{"compound": "K3Ag2", "space_group": "C2/c, #15", "method": "r2SCAN", "mean atomic volume [Å³ per atom]": 38}